First-principles data

orthorhombic AsGa4N2P [No. 25] / HSE06+D3(BJ) (remark: doubtful: it includes the strain energy of another functional's geometry) / enthalpy of formation: 0.15 eV/atom
orthorhombic CMo3NRu [No. 44] / LDA (remark: doubtful: it includes the strain energy of another functional's geometry) / enthalpy of formation: -0.27 eV/atom
ZrTe [P63mc] / RPA@r²SCAN / enthalpy of formation: -0.45 eV/atom
monoclinic SSe5W3 [No. 8] / r²SCAN+D3(BJ) / enthalpy of formation: -0.67 eV/atom
trigonal C6Ge3HfTa2 [No. 156] / r2SCAN / enthalpy of formation: 0.17 eV/atom
tetragonal Li8Sn [No. 139] / r2SCAN / enthalpy of formation: -0.18 eV/atom
trigonal AlLaO6W [No. 149] / HSE06 / enthalpy of formation: -2.94 eV/atom
La4Si2O [I4/mmm] / vdW-DF (remark: doubtful: it includes the strain energy of another functional's geometry) / enthalpy of formation: -1.20 eV/atom
trigonal ordered Mg0.5Cd0.5Se [No. 156] / PBEsol+D3(BJ) / enthalpy of formation: -0.83 eV/atom
tetragonal Cu3HfTi [No. 99] / SCAN+rVV10 (remark: doubtful: it includes the strain energy of another functional's geometry) / enthalpy of formation: -0.17 eV/atom
tetragonal AgPd2Sb [No. 123] / PBEsol+SOC (remark: doubtful: it includes the strain energy of another functional's geometry) / enthalpy of formation: -0.25 eV/atom
tetragonal ordered Ag2Te0.5Se2.5 [No. 87] / BEEF-vdW / enthalpy of formation: -0.03 eV/atom
Mg2Pt4B [Cmmm] / PET-OMAD-S (machine-learned potential) / enthalpy of formation: -0.59 eV/atom
orthorhombic CSnTi2 [No. 40] / r2SCAN / enthalpy of formation: 0.25 eV/atom
hexagonal BiLiSr [No. 187] / MS-PBEl / enthalpy of formation: -0.76 eV/atom
Ir8Ga [I4/mmm] / MACE-MPA-0 (machine-learned potential) / enthalpy of formation: -0.04 eV/atom
cubic IrRh7 [No. 225] / LDA+SOC (remark: doubtful: it includes the strain energy of another functional's geometry) / enthalpy of formation: 0.00 eV/atom
triclinic Li3NaO4Pt [No. 1] / HSE06 (remark: doubtful: it includes the strain energy of another functional's geometry) / enthalpy of formation: -1.21 eV/atom
orthorhombic ordered ZnS0.25Se0.75 [No. 26] / PBEsol / enthalpy of formation: -0.69 eV/atom
Ca4Fe4P4CN3 [I4mm] / LDA (remark: doubtful: it includes the strain energy of another functional's geometry) / enthalpy of formation: -0.99 eV/atom
Ba2LaBiO6 [C2/m] / PBEsol / enthalpy of formation: -2.49 eV/atom
Ag2CdSnSTe3 [Cc] / r2SCAN / enthalpy of formation: -0.30 eV/atom
NaCd2AlTe4 [I-42m] / MACE-MPA-0+D3(BJ) (machine-learned potential) (remark: doubtful: it relaxed to a cell whose proportions differ from the given one's by over 8%) / enthalpy of formation: -0.48 eV/atom
monoclinic Pd2PtSi4Zr [No. 6] / PBEsol / enthalpy of formation: -0.61 eV/atom
tetragonal Cd2GaZr5 [No. 140] / PET-OMat-S (machine-learned potential) / enthalpy of formation: -0.18 eV/atom
orthorhombic La4RuZn3 [No. 25] / HSE06 / enthalpy of formation: -0.30 eV/atom
tetragonal AgAu2Ba4CuO8 [No. 139] / PBEsol / enthalpy of formation: -1.58 eV/atom
Na3Ba3Sb2Bi [P-62m] / PBEsol / enthalpy of formation: -0.85 eV/atom
monoclinic Co3Cu3Sn2 [No. 6] / r2SCAN (remark: doubtful: the cell isn't fully relaxed) / enthalpy of formation: 0.16 eV/atom
tetragonal NbSb2Si2Zr [No. 99] / PET-OMAD-S (machine-learned potential) / enthalpy of formation: -0.60 eV/atom
Sm2Ir3PdSi4 [P-4m2] / SevenNet-0 (machine-learned potential) / enthalpy of formation: -1.03 eV/atom
Ca2N2I [C2/c] / BLYP (remark: doubtful: it includes the strain energy of another functional's geometry) / enthalpy of formation: -1.23 eV/atom